Computed values

[r2SCAN meta-GGA] amorphous In-Ga-Zn oxide (In:Ga:Zn = 3:2:1), In atom (bonded to 5 O; 3.50 Å from the defect) at an O vacancy (charge +2; the missing O was bonded to 1 In and 2 Ga; nearest metals Ga at 1.7 Å, In at 2.3 Å, Ga at 2.9 Å, Ga at 3.0 Å and In at 3.5 Å) (remark: not checked against measurements; a learned potential made the glass; without the cell's charged background, about 0.2 eV higher per unit of positive charge; with the core hole its sign may differ): initial-state ΔBE(In 1s) vs. the In mean in the defect-free film = 0.04 eV, initial-state In 1s core-level shift (CLS) from the same atom's binding energy in the pristine structure = 0.07 eV
[r2SCAN meta-GGA] amorphous indium gallium zinc oxide with an atomic ratio of In:Ga:Zn = 1:1:2, In atom (bonded to 6 O; to 5 O without the defect; 3.75 Å from the defect) at interstitial H (charge -1; as H on metal; nearest metals Zn at 1.6 Å, Ga at 1.8 Å, Zn at 2.9 Å, Ga at 3.0 Å and Ga at 3.3 Å) (remark: not checked against measurements; a learned potential made the glass; usually not the lowest form at this charge; includes a lasting rearrangement of the glass; without the cell's charged background, about 0.2 eV higher per unit of positive charge; with the core hole its sign may differ): initial-state ΔBE(In 1s) vs. the In mean in the defect-free film = -0.45 eV, initial-state In 1s core-level shift (CLS) from the same atom's binding energy in the pristine structure = -0.78 eV
[r2SCAN meta-GGA] amorphous indium gallium zinc oxide with an atomic ratio of In:Ga:Zn = 1:2:1, In atom (bonded to 4 O; to 6 O without the defect; 3.38 Å from the defect) at an O vacancy holding one H (charge +1; as H on metal; the missing O was bonded to 1 In and 2 Ga; nearest metals Ga at 1.8 Å, Ga at 2.2 Å, In at 3.3 Å, In at 3.4 Å and Ga at 3.5 Å) (remark: not checked against measurements; a learned potential made the glass; without the cell's charged background, about 0.2 eV higher per unit of positive charge; with the core hole its sign may differ): initial-state ΔBE(In 1s) vs. the In mean in the defect-free film = 0.57 eV, initial-state In 1s core-level shift (CLS) from the same atom's binding energy in the pristine structure = 0.56 eV
[r2SCAN meta-GGA] amorphous In-Ga-O with In:Ga = 3:1, In atom (bonded to 5 O; to 6 O without the defect; 3.49 Å from the defect) at an O vacancy (charge +2; the missing O was bonded to 2 In and 2 Ga; nearest metals Ga at 2.3 Å, In at 2.3 Å, Ga at 2.4 Å, In at 2.6 Å and Ga at 3.4 Å) (remark: not checked against measurements; a learned potential made the glass; includes a lasting rearrangement of the glass; without the cell's charged background, about 0.2 eV higher per unit of positive charge; with the core hole its sign may differ): initial-state ΔBE(In 1s) vs. the In mean in the defect-free film = 0.33 eV, initial-state In 1s core-level shift (CLS) from the same atom's binding energy in the pristine structure = 0.27 eV
[r2SCAN meta-GGA] amorphous In-Zn oxide (In:Zn = 1:1), In atom (neighbours O at 2.10, 2.15, 2.18, 2.24 and 2.62 Å; H at 1.82 Å; nearest metal In at 3.26 Å; 1.82 Å from the defect) at an O vacancy holding one H (charge -1; as H on metal; the missing O was bonded to 1 In and 3 Zn; nearest metals Zn at 2.2 Å, Zn at 2.2 Å, Zn at 2.2 Å, In at 2.3 Å and Zn at 2.7 Å) (remark: not checked against measurements; a learned potential made the glass; it may ionize in a larger cell; metals trap two of the electrons, and in HSE06 such forms are almost never as stable as charge +1; without the cell's charged background, about 0.2 eV higher per unit of positive charge; with the core hole its sign may differ): initial-state ΔBE(In 1s) vs. the In mean in the defect-free film = 0.19 eV, initial-state In 1s core-level shift (CLS) from the same atom's binding energy in the pristine structure = 0.10 eV
[r2SCAN meta-GGA] amorphous In-Ga-O with In:Ga = 2:1, In atom (with a share of the trapped electrons; neighbours O at 2.10, 2.18, 2.26, 2.26 and 2.33 Å; nearest metal In at 3.13 Å; 1.9 Å from the defect) at an O vacancy (charge 0; the missing O was bonded to 4 In; nearest metals In at 1.8 Å, In at 1.9 Å, In at 2.4 Å, In at 2.5 Å and Ga at 3.5 Å) (remark: not checked against measurements; a learned potential made the glass; with the core hole its sign may differ): initial-state ΔBE(In 1s) vs. the In mean in the defect-free film = 0.03 eV, initial-state In 1s core-level shift (CLS) from the same atom's binding energy in the pristine structure = 0.38 eV
[r2SCAN meta-GGA] amorphous indium gallium zinc oxide with an atomic ratio of In:Ga:Zn = 4:1:1, In atom (bonded to 5 O and 1 H; to 6 O without the defect; 1.98 Å from the defect) at interstitial H (charge -1; as H on metal; nearest metals Ga at 1.6 Å, In at 2.0 Å, In at 3.1 Å, In at 3.3 Å and In at 3.4 Å) (remark: not checked against measurements; a learned potential made the glass; usually not the lowest form at this charge; includes a lasting rearrangement of the glass; without the cell's charged background, about 0.2 eV higher per unit of positive charge; with the core hole its sign may differ): initial-state ΔBE(In 1s) vs. the In mean in the defect-free film = 0.31 eV, initial-state In 1s core-level shift (CLS) from the same atom's binding energy in the pristine structure = 0.32 eV
[r2SCAN meta-GGA] amorphous In-Ga-O with In:Ga = 1:2, In atom (bonded to 6 O; 3.27 Å from the defect) at interstitial H (charge +1; as a hydroxyl; nearest metals Ga at 2.3 Å, Ga at 2.4 Å, In at 2.5 Å, Ga at 3.0 Å and In at 3.0 Å) (remark: not checked against measurements; a learned potential made the glass; without the cell's charged background, about 0.2 eV higher per unit of positive charge; with the core hole its sign may differ): initial-state ΔBE(In 1s) vs. the In mean in the defect-free film = -0.51 eV, initial-state In 1s core-level shift (CLS) from the same atom's binding energy in the pristine structure = 0.14 eV
[r2SCAN meta-GGA] amorphous In2O3, In atom (bonded to 6 O; 2.89 Å from the defect) at interstitial H (charge -1; as a hydroxyl; nearest metals In at 2.6 Å, In at 2.7 Å, In at 2.7 Å, In at 2.9 Å and In at 2.9 Å) (remark: not checked against measurements; a learned potential made the glass; metals trap two of the electrons, and in HSE06 such forms are almost never as stable as charge +1; includes a lasting rearrangement of the glass; without the cell's charged background, about 0.2 eV higher per unit of positive charge; with the core hole its sign may differ): initial-state ΔBE(In 1s) vs. the In mean in the defect-free film = 0.01 eV, initial-state In 1s core-level shift (CLS) from the same atom's binding energy in the pristine structure = -0.11 eV
[r2SCAN meta-GGA] amorphous In-Zn-O with In:Zn = 1:2, In atom (bonded to 6 O; to 5 O without the defect; 2.49 Å from the defect) at interstitial H (charge +1; as a hydroxyl; nearest metals In at 2.5 Å, In at 2.5 Å, In at 2.6 Å, In at 2.7 Å and In at 3.5 Å) (remark: not checked against measurements; a learned potential made the glass; includes a lasting rearrangement of the glass; without the cell's charged background, about 0.2 eV higher per unit of positive charge; with the core hole its sign may differ): initial-state ΔBE(In 1s) vs. the In mean in the defect-free film = -0.20 eV, initial-state In 1s core-level shift (CLS) from the same atom's binding energy in the pristine structure = -0.29 eV
[r2SCAN meta-GGA] amorphous indium gallium zinc oxide with an atomic ratio of In:Ga:Zn = 10:1:1, In atom (bonded to 5 O; to 6 O without the defect; 2.40 Å from the defect) at an O vacancy (charge 0; the missing O was bonded to 4 In; nearest metals In at 1.5 Å, In at 1.9 Å, In at 2.4 Å, In at 2.6 Å and In at 3.7 Å) (remark: not checked against measurements; a learned potential made the glass; includes a lasting rearrangement of the glass; with the core hole its sign may differ): initial-state ΔBE(In 1s) vs. the In mean in the defect-free film = 0.25 eV, initial-state In 1s core-level shift (CLS) from the same atom's binding energy in the pristine structure = 0.39 eV
[r2SCAN meta-GGA] amorphous In-Zn-O with In:Zn = 1:5, In atom (bonded to 6 O; 3.47 Å from the defect) at an O vacancy (charge +2; the missing O was bonded to 4 Zn; nearest metals Zn at 2.0 Å, Zn at 2.1 Å, Zn at 2.3 Å, Zn at 2.5 Å and Zn at 3.3 Å) (remark: not checked against measurements; a learned potential made the glass; includes a lasting rearrangement of the glass; without the cell's charged background, about 0.2 eV higher per unit of positive charge; with the core hole its sign may differ): initial-state ΔBE(In 1s) vs. the In mean in the defect-free film = -0.37 eV, initial-state In 1s core-level shift (CLS) from the same atom's binding energy in the pristine structure = 0.16 eV
[r2SCAN meta-GGA] amorphous phase of InGaZnO4 (270 K/ps quench), In atom (bonded to 6 O; 3.76 Å from the defect) (the lower in shift of 2 such) at an O vacancy with one H 4.6 Å away (charge +1; as H on metal; the missing O was bonded to 1 In and 3 Zn; the metals nearest to the vacant site are Zn at 1.9 Å, Zn at 2.3 Å, In at 2.6 Å, Zn at 2.9 Å and Ga at 3.2 Å) (remark: not checked against measurements; a learned potential made the glass; includes a lasting rearrangement of the glass; without the cell's charged background, about 0.2 eV higher per unit of positive charge; with the core hole its sign may differ): initial-state ΔBE(In 1s) vs. the In mean in the defect-free film = -0.92 eV, initial-state In 1s core-level shift (CLS) from the same atom's binding energy in the pristine structure = -0.25 eV
[r2SCAN meta-GGA] amorphous indium gallium zinc oxide with an atomic ratio of In:Ga:Zn = 2:3:1, In atom (bonded to 6 O; 2.79 Å from the defect) at interstitial H (charge -1; as a hydroxyl; nearest metals Ga at 2.4 Å, Zn at 2.6 Å, In at 2.8 Å, Ga at 3.0 Å and Ga at 3.1 Å) (remark: not checked against measurements; a learned potential made the glass; metals trap two of the electrons, and in HSE06 such forms are almost never as stable as charge +1; includes a lasting rearrangement of the glass; without the cell's charged background, about 0.2 eV higher per unit of positive charge; with the core hole its sign may differ): initial-state ΔBE(In 1s) vs. the In mean in the defect-free film = 0.01 eV, initial-state In 1s core-level shift (CLS) from the same atom's binding energy in the pristine structure = 0.27 eV
[r2SCAN meta-GGA] amorphous indium gallium zinc oxide with an atomic ratio of In:Ga:Zn = 3:1:1, In atom (bonded to 6 O; 3.98 Å from the defect) at an O vacancy (charge 0; the missing O was bonded to 1 In and 2 Ga; nearest metals In at 1.4 Å, Ga at 1.8 Å, Ga at 2.3 Å, In at 3.5 Å and In at 3.5 Å) (remark: not checked against measurements; a learned potential made the glass; it may ionize in a larger cell; with the core hole its sign may differ): initial-state ΔBE(In 1s) vs. the In mean in the defect-free film = -0.09 eV, initial-state In 1s core-level shift (CLS) from the same atom's binding energy in the pristine structure = 0.12 eV
[r2SCAN meta-GGA] amorphous In-Zn-O with In:Zn = 2:1, In atom (bonded to 6 O; 3.44 Å from the defect) at interstitial H (charge -1; as H on metal; nearest metals In at 1.7 Å, Zn at 1.8 Å, In at 2.1 Å, In at 3.3 Å and In at 3.4 Å) (remark: not checked against measurements; a learned potential made the glass; usually not the lowest form at this charge; without the cell's charged background, about 0.2 eV higher per unit of positive charge; with the core hole its sign may differ): initial-state ΔBE(In 1s) vs. the In mean in the defect-free film = 0.07 eV, initial-state In 1s core-level shift (CLS) from the same atom's binding energy in the pristine structure = -0.21 eV
[r2SCAN meta-GGA] amorphous In-Zn-O with In:Zn = 5:1, In atom (bonded to 5 O; 3.52 Å from the defect) at interstitial H (charge +1; as a hydroxyl; nearest metals Zn at 2.4 Å, In at 2.6 Å, Zn at 2.7 Å, In at 2.7 Å and In at 2.8 Å) (remark: not checked against measurements; a learned potential made the glass; without the cell's charged background, about 0.2 eV higher per unit of positive charge; with the core hole its sign may differ): initial-state ΔBE(In 1s) vs. the In mean in the defect-free film = -0.04 eV, initial-state In 1s core-level shift (CLS) from the same atom's binding energy in the pristine structure = 0.03 eV
[r2SCAN meta-GGA] amorphous indium gallium zinc oxide with an atomic ratio of In:Ga:Zn = 1:4:1, In atom (with a share of the trapped electrons; neighbours O at 2.14, 2.23, 2.35 and 2.62 Å; nearest metal Zn at 2.90 Å; 4.02 Å from the defect) at interstitial H (charge -1; as a hydroxyl; nearest metals Zn at 2.4 Å, Ga at 2.5 Å, In at 2.6 Å, Zn at 2.7 Å and Zn at 2.7 Å) (remark: not checked against measurements; a learned potential made the glass; it may ionize in a larger cell; metals trap two of the electrons, and in HSE06 such forms are almost never as stable as charge +1; without the cell's charged background, about 0.2 eV higher per unit of positive charge; with the core hole its sign may differ): initial-state ΔBE(In 1s) vs. the In mean in the defect-free film = -0.10 eV, initial-state In 1s core-level shift (CLS) from the same atom's binding energy in the pristine structure = -0.39 eV
[r2SCAN meta-GGA] amorphous indium gallium zinc oxide with an atomic ratio of In:Ga:Zn = 3:1:2, In atom (bonded to 6 O; 3.84 Å from the defect) at an O vacancy (charge 0; the missing O was bonded to 1 In and 2 Zn; nearest metals Zn at 1.7 Å, Zn at 1.8 Å, In at 1.8 Å, In at 3.2 Å and Ga at 3.5 Å) (remark: not checked against measurements; a learned potential made the glass; with the core hole its sign may differ): initial-state ΔBE(In 1s) vs. the In mean in the defect-free film = -0.21 eV, initial-state In 1s core-level shift (CLS) from the same atom's binding energy in the pristine structure = 0.02 eV
[r2SCAN meta-GGA] amorphous indium gallium zinc oxide with an atomic ratio of In:Ga:Zn = 2:1:3, In atom (neighbours O at 2.13, 2.16, 2.19, 2.25 and 2.27 Å; H at 1.92 Å; nearest metal Zn at 3.20 Å; 1.92 Å from the defect) at an O vacancy holding two H (charge +2; as one H on metal and a hydroxyl; the missing O was bonded to 3 In and 1 Zn; nearest metals In at 2.1 Å, In at 2.1 Å, Zn at 2.5 Å, In at 2.6 Å and Zn at 3.2 Å) (remark: not checked against measurements; a learned potential made the glass; without the cell's charged background, about 0.2 eV higher per unit of positive charge; with the core hole its sign may differ): initial-state ΔBE(In 1s) vs. the In mean in the defect-free film = 0.53 eV, initial-state In 1s core-level shift (CLS) from the same atom's binding energy in the pristine structure = 0.75 eV
[r2SCAN meta-GGA] amorphous In-Ga oxide (In:Ga = 1:1), In atom (bonded to 5 O; 3.73 Å from the defect) at an O vacancy with one H 2.1 Å away (charge -1; as H on metal; the missing O was bonded to 2 In and 1 Ga; the metals nearest to the vacant site are Ga at 1.6 Å, In at 2.0 Å, In at 2.2 Å, In at 3.7 Å and Ga at 3.7 Å) (remark: not checked against measurements; a learned potential made the glass; it may ionize in a larger cell; metals trap two of the electrons, and in HSE06 such forms are almost never as stable as charge +1; without the cell's charged background, about 0.2 eV higher per unit of positive charge; with the core hole its sign may differ): initial-state ΔBE(In 1s) vs. the In mean in the defect-free film = 0.07 eV, initial-state In 1s core-level shift (CLS) from the same atom's binding energy in the pristine structure = 0.10 eV
[r2SCAN meta-GGA] amorphous indium gallium zinc oxide with an atomic ratio of In:Ga:Zn = 2:1:1, In atom (bonded to 5 O; 3.21 Å from the defect) at an O vacancy holding one H (charge -1; as H on metal; the missing O was bonded to 1 In, 2 Ga and 1 Zn; nearest metals Ga at 1.6 Å, Ga at 1.6 Å, Zn at 2.1 Å, In at 2.1 Å and In at 3.7 Å) (remark: not checked against measurements; a learned potential made the glass; it may ionize in a larger cell; metals trap two of the electrons, and in HSE06 such forms are almost never as stable as charge +1; without the cell's charged background, about 0.2 eV higher per unit of positive charge; with the core hole its sign may differ): initial-state ΔBE(In 1s) vs. the In mean in the defect-free film = 0.23 eV, initial-state In 1s core-level shift (CLS) from the same atom's binding energy in the pristine structure = -0.20 eV
[r2SCAN meta-GGA] amorphous In-Ga-Zn oxide (In:Ga:Zn = 5:1:6), In atom (bonded to 5 O; 3.37 Å from the defect) at interstitial H (charge -1; as H on metal; nearest metals Zn at 1.7 Å, Zn at 1.8 Å, Zn at 2.9 Å, Zn at 2.9 Å and In at 3.1 Å) (remark: not checked against measurements; a learned potential made the glass; usually not the lowest form at this charge; without the cell's charged background, about 0.2 eV higher per unit of positive charge; with the core hole its sign may differ): initial-state ΔBE(In 1s) vs. the In mean in the defect-free film = 0.07 eV, initial-state In 1s core-level shift (CLS) from the same atom's binding energy in the pristine structure = 0.17 eV
[r2SCAN meta-GGA] amorphous indium gallium zinc oxide with an atomic ratio of In:Ga:Zn = 5:1:3, In atom (bonded to 4 O; 3.06 Å from the defect) at interstitial H (charge +1; as a hydroxyl; nearest metals In at 2.5 Å, Ga at 2.5 Å, Zn at 2.9 Å, In at 2.9 Å and In at 3.1 Å) (remark: not checked against measurements; a learned potential made the glass; includes a lasting rearrangement of the glass; without the cell's charged background, about 0.2 eV higher per unit of positive charge; with the core hole its sign may differ): initial-state ΔBE(In 1s) vs. the In mean in the defect-free film = 0.03 eV, initial-state In 1s core-level shift (CLS) from the same atom's binding energy in the pristine structure = -0.06 eV